crystal; space group; system; method; remark; result; experiment
cubic SrHfO3; Pm-3m; -; WC; doubtful; orientationally averaged effective hole mass (harmonic average) 1.201 m_e; -
α-CsCl; -; (001) biaxial strain, ε = +0.75%; GW (G₀W₀@LDA); -; calculated E_gap 7.77 eV; unstrained CsCl (Pm-3m): band gap = 8.2 eV
Eu1 Si1 Zn1; Immm, orthorhombic; (100) biaxial strain, ε = +1.6%; GGA-PBEsol; -; magnetic moment 2.33 Bohr magnetons per atom; -
Nb1 Si6 Ta2; C222, orthorhombic; (100) biaxial strain, ε = -1.6%; GGA-PBE; -; "electronic density of states near the Fermi level (within about 0.2 eV) 0.351 states/eV per atom; energy relative to the unstrained structure 11.64 meV/atom; mean in-plane stress σ∥ (positive = tensile) -7.992 GPa"; -